Calculated properties

| Compound | Symmetry | Case | Method | Result | experimental value |
|---|---|---|---|---|---|
| In1 Mn4 O24 Sb4 Sr7 | P1 | - | DFT-HSE06 | density 6.05 g/cm³; energy above competing phases 52 meV/atom | - |
| Ag8 Ru1 S8 Sn3 Te4 | Fmm2 | - | r2SCAN+rVV10 | density 5.58 g/cm³; energy above competing phases 146 meV/atom; cohesive energy 3.39 eV/atom | - |
| Al1 Ir1 Li2 | F-43m | - | DFT-r2SCAN | density 7.38 g/cm³; energy above competing phases 35 meV/atom; cohesive energy 3.96 eV/atom; states at Fermi level 0.27 per eV per atom | - |
| Pd2 S1 Se1 | P-4m2 | - | DFT-r2SCAN | density 6.62 g/cm³; energy above competing phases 35 meV/atom; cohesive energy 3.82 eV/atom; states at Fermi level 0.15 per eV per atom | - |
| mackinawite (iron monosulfide) | - | - | r2SCAN+rVV10 | density 3.97 g/cm³; energy above competing phases -32 meV/atom; cohesive energy 4.53 eV/atom | density = 4.3 g/cm³ (mackinawite, natural mineral, minor Ni, calculated from X-ray cell); FeS (NiAs type, P63/mmc): cohesive energy = 4.14 eV per atom |
| As2 Cu3 Sr1 | C2/m | - | r2SCAN+rVV10 | density 6.74 g/cm³; cohesive energy 3.92 eV/atom; states at Fermi level 0.27 per eV per atom | - |
| orthorhombic lithium gallium disulfide | - | - | DFT-r2SCAN | density 2.91 g/cm³; energy above competing phases -103 meV/atom; cohesive energy 3.77 eV/atom | density = 2.94 g/cm³ (calculated X-ray density) |
| moganite (SiO2) | C2/c | - | r2SCAN+rVV10 | density 2.74 g/cm³; energy above competing phases -454 meV/atom; cohesive energy 6.53 eV/atom | SiO2 (hexagonal): density = 2650 kg/m³ (298 K); SiO2 (α-quartz, P3121): cohesive energy = 1857 kJ/mol (298 K, atomisation enthalpy at 25 °C) |
| Nd2 S2 Te1 | Pnma | - | r2SCAN+rVV10 | density 6.06 g/cm³; energy above competing phases 29 meV/atom | - |
| lithium hexafluoroniobate | R-3 | - | r2SCAN+rVV10 | density 3.60 g/cm³; energy above competing phases -81 meV/atom; cohesive energy 5.12 eV/atom | - |
| pyrochlore erbium dititanate | - | - | r2SCANh | density 7.20 g/cm³; energy above competing phases -12 meV/atom | density = 7000 kg/m³ |
| O1 Zr3 | R-3c | - | DFT-r2SCAN | density 6.68 g/cm³; energy above competing phases -13 meV/atom; cohesive energy 6.50 eV/atom; states at Fermi level 0.34 per eV per atom | - |
| As3 Ga1 In2 | I-4m2 | - | r2SCAN+rVV10 | density 5.54 g/cm³; energy above competing phases 21 meV/atom; cohesive energy 3.28 eV/atom | - |
| Cd1 O6 Sr2 Te1 | Fm-3m | - | r2SCAN+rVV10 | density 6.18 g/cm³; energy above competing phases 59 meV/atom; cohesive energy 4.67 eV/atom | - |
| Nb1 Re1 Ta2 | Fm-3m | - | DFT-r2SCAN | density 15.77 g/cm³; energy above competing phases 26 meV/atom; cohesive energy 7.75 eV/atom; states at Fermi level 0.76 per eV per atom | - |
| C2 Ni1 Y1 | Amm2 | - | DFT-r2SCAN | density 5.88 g/cm³; energy above competing phases -67 meV/atom; cohesive energy 6.44 eV/atom; states at Fermi level 0.27 per eV per atom | - |
| thortveitite (scandium pyrosilicate) | C2/m | - | r2SCAN+rVV10 | density 3.41 g/cm³; energy above competing phases -34 meV/atom; cohesive energy 6.95 eV/atom | density = 3.3 g/cm³ (thortveitite) |
| As2 S1 Sc6 | C2/m | - | DFT-r2SCAN | density 4.10 g/cm³; energy above competing phases 3 meV/atom; cohesive energy 4.86 eV/atom; states at Fermi level 0.61 per eV per atom | - |
| Ni3 Pr4 Zn1 | Pmm2 | - | DFT-r2SCAN | density 7.18 g/cm³; energy above competing phases 13 meV/atom; states at Fermi level 0.79 per eV per atom | - |
| H1 Ru3 Ta1 | Pm-3m | - | DFT-r2SCAN | density 13.47 g/cm³; energy above competing phases -9 meV/atom; cohesive energy 6.04 eV/atom; states at Fermi level 0.80 per eV per atom | - |
| Ca6 O8 Zr1 | Fm-3m | - | DFT-r2SCAN | density 3.52 g/cm³; energy above competing phases 16 meV/atom; cohesive energy 6.06 eV/atom | - |
| Cr22 Mo3 Ni50 | P1 | - | DFT-r2SCAN | density 8.63 g/cm³; energy above competing phases 21 meV/atom; cohesive energy 4.34 eV/atom; states at Fermi level 0.85 per eV per atom | - |
| Hf3 N4 Na1 | P63/mmc | - | DFT-r2SCAN | density 10.32 g/cm³; energy above competing phases 33 meV/atom; cohesive energy 6.61 eV/atom; states at Fermi level 0.15 per eV per atom | - |
| Cu1 Hf5 Sb3 | P63/mcm | - | r2SCAN+rVV10 | density 12.29 g/cm³; energy above competing phases -28 meV/atom; cohesive energy 5.68 eV/atom; states at Fermi level 0.41 per eV per atom | - |
| Ca1 O3 Pt1 | Cmcm | - | DFT-r2SCAN | density 8.24 g/cm³; energy above competing phases -15 meV/atom; cohesive energy 5.03 eV/atom | - |
| monoclinic germanium monophosphide | C2/m | - | r2SCAN+rVV10 | density 4.02 g/cm³; energy above competing phases -13 meV/atom; cohesive energy 3.82 eV/atom | GeP (tetragonal high-pressure phase (distorted NaCl), quenched, I4mm): density = 4.9 g/cm³ (X-ray density) |
| rocksalt ZrSe | - | ISPIN = 1 | DFT-r2SCAN | density 6.89 g/cm³; cohesive energy 5.27 eV/atom; states at Fermi level 0.77 per eV per atom | - |
| Li1 O3 Sc2 | Cmmm | - | DFT-r2SCAN | density 3.94 g/cm³; energy above competing phases 26 meV/atom; cohesive energy 6.24 eV/atom; states at Fermi level 0.21 per eV per atom | - |
| Al5 Co6 Ta1 | Cmmm | - | DFT-r2SCAN | density 7.72 g/cm³; energy above competing phases 32 meV/atom; cohesive energy 5.02 eV/atom; states at Fermi level 0.32 per eV per atom | - |
| MgCdSe2 | P-4m2 | - | r2SCAN+rVV10 | density 4.50 g/cm³; energy above competing phases 14 meV/atom; cohesive energy 3.22 eV/atom | - |
| Na4BaTi2Si10B2O30 | P-1 | - | DFT-r2SCAN | density 3.10 g/cm³; energy above competing phases -9 meV/atom; cohesive energy 6.23 eV/atom | Na4BaTi2Si10B2O30 (leucosphenite, C2/m): density = 3.09 g/cm³ (calculated from X-ray cell) |
| magnesium nitride chloride | R-3m | - | r2SCAN+rVV10 | density 2.95 g/cm³; energy above competing phases -9 meV/atom; cohesive energy 3.88 eV/atom | - |